Simulation summary

- CsSrSbBr6 (P312), (11-20) surface, 11.4 Å thin film: DFT (LDA) (remark: doubtful: the cells may differ in a second way, such as a distortion that only some of them made, so their differences needn't come from the stated change) electron affinity (EA) 4.21 eV
- Y3Sc2AlN6 (yttrium scandium aluminum nitride) (C2/m), (010) surface, 9.8 Å thin film: DFT (r2SCAN) electron affinity (EA) 1.75 eV
- AgIBr2 (C2/m), (100) surface, 14.7 Å film: r2SCAN+D4 electron affinity (EA) 5.09 eV
- Sr4PbS5 (strontium lead sulfide) (I4/mmm), (100) surface, 4.2 Å thin film: hybrid DFT (HSE06) electron affinity (EA) 2.04 eV